{"compound": "4H-carborundum", "space_group": "P63mc, no. 186", "system": "molybdenum-on-silicon substitution, 4H polytype, charge +1, spin 1/2, on the quasi-cubic site of Si, about Cs symmetry, nucleus: C with 3 Si at 1.88 to 1.92 Å and 1 Mo at 1.97 Å, 1.97 Å from the atom with the most spin", "method": "PBEsol on HSE06 geometries", "remark": "a mean over unlike nuclei or directions", "isotropic ¹³C hyperfine coupling constant [MHz]": -10.3, "anisotropic ¹³C HFC A_aniso (A∥ = A_iso + 2A_aniso) [MHz]": 1.22, "local spin population from Voronoi analysis [electrons]": 0.019}
{"compound": "carbon (C)", "space_group": "Fd-3m, no. 227", "system": "nickel substitutional, charge -1, spin 3/2, about Td symmetry, nucleus: C with 3 C at 1.50 Å and 1 Ni at 1.77 Å, 1.77 Å from the atom with the most spin, mean of 4 alike", "method": "r²SCAN on HSE06 geometries", "remark": "in a test radical the isotropic part was over 25% off the all-electron value", "isotropic ¹³C hyperfine coupling constant [MHz]": 16.9, "anisotropic ¹³C HFC A_aniso (A∥ = A_iso + 2A_aniso) [MHz]": 11.2}